r²SCAN+rVV10 run on C6H6 (benzene) (space group Pbca) finished: average C Bader charge = -0.05 e, average H Bader charge = 0.05 e